orthorhombic MnFe2Pt2Ni7 in Pmmm, #47, +2% uniaxial strain along [001] / revPBE / density of states within about 0.4 eV of the Fermi energy 0.826 states/eV per atom / spin polarisation in the vicinity of the Fermi level -38.11 % / maximum local spin moment 3.499 μ_B
monoclinic VCrSe2 in C2/m, #12, +2% biaxial strain in the (001) plane, other dimensions held / PBE / density of states within about 0.4 eV of the Fermi energy 0.644 states/eV per atom / maximum local spin moment 3.468 μ_B / strain energy per atom 6.753 meV atom⁻¹ / mean in-plane stress σ∥ (positive = tensile) 2.991 GPa